Compound, Case, Functional, Remark, +4/+3 transition energy with respect to the valence-band top of monoclinic HfO2 [eV]
O vacancy with 2 N in place of 2 O beside it near the interface of monoclinic HfO2(001) on amorphous SiO2, 0.2 Å from interface 1 in m-HfO2, r²SCAN, one site in one model; a metastable level in HSE06; involves a charge at which two N have bonded as N2 or its anion; a nearby site is lower; a lower state of another sort isn't counted; the defect moves or rebonds away from this site; includes a wider rearrangement of the stack; the same calculation in HSE06 missed its lab check, 1.16